DFT results

We ran r²SCAN+rVV10 on CsHoHgTe₃ (Cmcm) and found that its electron band mass is 0.37 m0. When Au6ZnGe2 (C2/m) is calculated with r2SCAN meta-GGA, the bulk modulus B0 is 90 GPa. When Cu₆GeNbS₈ (P6₃mc) is calculated with r2SCAN meta-GGA, the formation energy from the elements is -0.6 eV atom⁻¹. When ZrNbCu2Sn4 (P4mm) is calculated with r2SCAN meta-GGA, the unsigned quadrupole coupling constant (QCC) of Nb is 43.1 MHz, the highest Nb NQR frequency is 7.18 MHz, the Vzz at the Cu nucleus is -0.36 ×10²¹ V/m², the asymmetry parameter η of the Cu EFG tensor is 0.30, the unsigned quadrupole coupling constant (QCC) of Cu is 1.91 MHz and the highest Cu NQR frequency is 0.970 MHz. When LaAlO₃ (Cmcm) is calculated with r2SCAN meta-GGA, the average volume of lanthanum atoms by Bader partitioning is 18.6 Å^3, the average volume of aluminum atoms by Bader partitioning is 3.6 Å^3 and the average volume of oxygen atoms by Bader partitioning is 17.1 Å^3. We ran r2SCAN meta-GGA on Ag2In3Ga9 (Immm) and found that its average Bader charge of Ag is -0.30 e, its average Bader charge of In is 0.33 e and its average Bader charge of Ga is -0.04 e. We ran r2SCAN meta-GGA on Ag₃InS₃ (P2₁/c) and found that its Vzz at the In nucleus is 10.7 ×10²¹ V/m², its asymmetry parameter η of the In EFG tensor is 0.46, its unsigned quadrupole coupling constant (QCC) of In is 200 MHz and its highest In NQR frequency is 32.7 MHz. We ran r²SCAN+rVV10 on Na₂LiI₃ (Immm) and found that its average Bader charge of Na is 0.86 e, its average Bader charge of Li is 0.92 e and its average Bader charge of I is -0.88 e. We ran r2SCAN meta-GGA on BaPd₂In₉ (P6/mmm) and found that its unsigned quadrupole coupling constant (QCC) of Pd is 7.61 MHz and its highest Pd NQR frequency is 2.28 MHz. We ran r2SCAN meta-GGA on MnFeSi (P-62m) and found that its Mn 3d orbital occupancy per atom is 5.8, its centre of gravity of the occupied Mn 3d states with respect to the Fermi energy is -2.46 eV, its Fe 3d orbital occupancy per atom is 7.0, its centre of gravity of the occupied Fe 3d states with respect to the Fermi energy is -2.12 eV, its Si 3p orbital occupancy per atom is 3.2 and its centre of gravity of the occupied Si 3p states with respect to the Fermi energy is -4.17 eV. We ran r²SCAN+U on Ba₄Cu₃SnO₉ (Pm-3n) and found that its average Bader charge of Ba is 1.54 e, its average Bader charge of Cu is 1.02 e, its average Bader charge of Sn is 2.53 e and its average Bader charge of O is -1.31 e. When BaAg₃In₂ (P6/mmm) is calculated with r2SCAN meta-GGA, the absorption cross section per unit volume of a small sphere in water from 400 to 700 nm is 25 μm²/μm³ and the absorption cross section per unit volume of a small sphere in water from 700 to 1350 nm is 4.9 μm²/μm³. When C14H14Cl2CuN2O (P21) is calculated with r²SCAN+rVV10, the V/N is 10 Å³ per atom. When CoVTe₂ (P2₁/c) is calculated with r²SCAN+rVV10, the relative change in magnetic moment per unit volumetric strain, (dM/M)/(dV/V) is 0.77 and the hydrostatic bulk modulus is 27.4 GPa. When RbLa₉Ir₄O₂₄ (I4/m) is calculated with r2SCAN meta-GGA, the in-plane (ab) electron effective mass is 1.4 m0. When Mg₃Pt₂ (P-3m1) is calculated with r2SCAN meta-GGA, the width of the photon-energy range with hyperbolic dispersion is 0.00 eV and the avg. Im ε_inter for λ from 800 to 2500 nm is 27.